formula & symmetry & case & method & remark & result \\
\hline
oxygen vacancy near the a-La₂O₃/a-SiO₂ interface & - & 2.4 Å into the amorphous La2O3 from interface 1, total charge 0, reaction: the O vacancy + H2 → 2 H on its cations & RPBE & one path at one site in one model; the start was held apart, and is no minimum; a lower spin state wasn't relaxed; not checked against measurements & ΔE_rxn -1.65 eV \\
the transition state of the gas-phase reaction Ru(C2H5)Cp(CO) + Si(NH2)(OSiH3)3 → RuH(NHSi(OSiH3)3)(C2H5)Cp(CO) & - & singlet path; second reactant: a molecular model of an amino group on oxide; surface modeled: silicon oxynitride & ωB97X-D3(BJ) & - & breaking H–N bond length 1.58 Å; Mayer bond order of the breaking H–N bond 0.16; length of the developing ruthenium–hydrogen bond 1.58 Å; Mayer bond order (MBO) of the Ru–H bond being formed 0.67; length of the developing ruthenium–nitrogen bond 2.12 Å; Mayer bond order (MBO) of the Ru–N bond being formed 0.49 \\
clean aluminum (111) surface & - & ordered monolayer of the thiol C11H22S (R-SH → RS* + ½ H2, R = undec-10-enyl), 4.15 molecules per nm², 2 per cell & BEEF-vdW on rev-vdW-DF2 geometries & not checked against measurements; a thicker slab binds a little more weakly & energy change per molecule on reaction of the gas with the uncoated surface (negative if energy is released) -1.69 eV \\
a-InGaZnO₄ model prepared by cooling at 270 K/ps & - & O atom (bonded to 1 In, 1 Ga and 1 Zn; to 2 In, 1 Ga and 1 Zn without the defect; 3.02 Å from the defect) at an O vacancy with one H 4.6 Å away (charge +1; as H on metal; the missing O was bonded to 1 In and 3 Zn; the metals nearest to the vacant site are Zn at 1.9 Å, Zn at 2.3 Å, In at 2.6 Å, Zn at 2.9 Å and Ga at 3.2 Å) & r2SCAN & such values missed their lab check; a learned potential made the glass; includes a lasting rearrangement of the glass & ¹⁷O quadrupolar coupling constant C_Q 2.93 MHz; asymmetry parameter of the nuclear quadrupole interaction 0.61 \\
amorphous mixed oxide of indium, gallium and zinc in the atomic proportions 5:1:6 & - & H atom (of a hydroxyl; nearest O at 0.983 and 1.79 Å; its O has In at 2.06 Å (which has 6 O), In at 2.42 Å (5 O)) at interstitial H (charge +1; as a hydroxyl; nearest metals Ga at 2.4 Å, In at 2.6 Å, Zn at 2.9 Å, In at 3.1 Å and In at 3.2 Å) & r2SCAN & such values missed their lab check, which had only other elements; a learned potential made the glass & ²H quadrupolar coupling constant (C_Q) 0.235 MHz; asymmetry parameter of the nuclear quadrupole interaction 0.08 \\
amorphous mixed oxide of indium, gallium and zinc in the atomic proportions 3:1:1 & - & Zn atom (with a share of the trapped electrons; neighbours O at 1.91, 1.97 and 2.05 Å; nearest metal In at 2.52 Å; 4.36 Å from the defect) at interstitial H (charge -1; as a hydroxyl; nearest metals In at 2.4 Å, In at 2.7 Å, In at 2.7 Å, In at 3.0 Å and Ga at 3.2 Å) & r2SCAN & a learned potential made the glass; the structure isn't a minimum in HSE06; it may ionize in a larger cell; metals trap two of the electrons, and in HSE06 such forms are almost never as stable as charge +1 & change in s-orbital occupation in the atomic sphere relative to the same atom in the defect-free structure 0.10 \\
hydroxylated (1̄11) face of monoclinic-phase HfO₂ with singly coordinated OH at 2.3 nm⁻² and bridging OH at 2.3 nm⁻² & - & band of the antisymmetric Mo-F stretch of F bonded to Mo (one mode per cell) at the reacting site after the step O-H* + MoF6 → O-MoF5* + HF, 1.3 nm² cell & rev-vdW-DF2 & not checked against measurements; other bonds also changed, which the equation doesn't show; the product may have lower forms & infrared intensity I⊥ (per cell, field perpendicular to the surface plane) 3.5 km/mol \\
NiSi2 & Fm-3m & interstitial N, most stable site, N next to 2 Si and 1 Ni & r2SCAN & - & ħω_min of the three N normal modes (frozen host) 15 meV; second-lowest of the three local vibrational mode energies of N (host atoms fixed) 92 meV; highest vibrational mode energy ħω of N (host atoms fixed) 118 meV \\
p-OSG (SiCOH) with 2 CH3 per 3 Si (cell composition Si₂₇C₁₈O₄₅H₅₄) & - & reaction Si-CH3 + H2S → Si-SH + CH4 of one molecule with one Si-CH3 bond, at one 1.84 Å bond picked for a low transition state, with the attacked Si bonded to 3 O and 1 C, and the leaving C to 3 H and 1 Si at angles of 111°, 111° and 111° to the bond & r2SCAN+rVV10 & the glass is a bond-switching model & ZPVE contribution to the reactant-complex energy (w.r.t. the infinitely separated molecule and glass) 0.05 eV; transition-state ΔZPE with respect to the free molecule and the bare glass 0.01 eV; zero-point contribution to the reaction energy (referenced to the isolated molecule and the empty glass, by-product in the gas phase) 0.07 eV \\
metallic rhodium & Fm3̄m, no. 225 & Ru impurity on the (111) surface, unreconstructed, with the B step (close-packed, with a triangular microfacet), on the vicinal (332) surface with terraces 12.3 Å wide, one Ru per 8.0 Å of step & RPBE on rescaled PBEsol geometries & the same calculation in r2SCAN+rVV10 missed its lab check; relaxed with another moment than this method's & energy gain on moving from the preferred terrace site to the preferred step site (positive if more stable at the step) 0.24 eV; step energy change Δβ per unit length (Ru moved from terrace to step) -29 meV/Å; log10 enrichment factor of the preferred step site over the preferred terrace site from dilute-limit Boltzmann statistics at 25 °C 4.0; log10 enrichment factor of the preferred step site over the preferred terrace site from dilute-limit Boltzmann statistics at 200 °C 2.5; log10 enrichment factor of the preferred step site over the preferred terrace site from dilute-limit Boltzmann statistics at 400 °C 1.8 \\
C40 moly disilicide & - & argon in an interstitial position & HSE06 & the guest may have taken a host atom's site; this charge state isn't settled & closest argon–silicon distance, charge state -4 2.35 Å \\
Al3Zr & I4/mmm & free-standing 0.42 nm thick (110) film, D023 structure, 3 atomic layers, both faces Al-terminated & RPBE on rescaled r2SCAN geometries & partly reconstructed from the ideal cut & N(EF) 0.401 states/(eV atom) \\